Computed values

| Formula | System | Method | Remark | Electric quadrupole interaction constant C_Q(⁶⁷Zn) [MHz] |
|---|---|---|---|---|
| amorphous InGaZnO4 with a low mass density of 5.24 g cm⁻³ | Zn atom (bonded to 4 O; 3.34 Å from the defect) at an O vacancy holding one H (charge +1; as H on metal; the missing O was bonded to 2 Ga and 1 Zn; nearest metals Ga at 1.7 Å, Zn at 1.8 Å, Ga at 2.8 Å, Zn at 3.4 Å and Ga at 3.7 Å) | LAK on r2SCAN geometries | such values missed their lab check; a learned potential made the glass; the structure isn't a minimum in HSE06; includes a lasting rearrangement of the glass | 30.4 |